DFT results

[GGA-PBEsol] Hf diffusion along the Σ5 (210)[001] symmetric tilt grain boundary in fcc Cu (remark: the same calculation in r2SCAN missed its lab check): vacancy-mediated migration barrier of substitutional Hf on Cu sites along [001], as an Hf–vacancy pair = 1.76 eV, vacancy-mediated migration barrier of substitutional Hf on Cu sites along [1-20], as an Hf–vacancy pair = 2.14 eV, activation energy for migration of the Hf interstitial or interstitialcy along [001] = 1.64 eV, activation energy for migration of the Hf interstitial or interstitialcy along [1-20] = 1.64 eV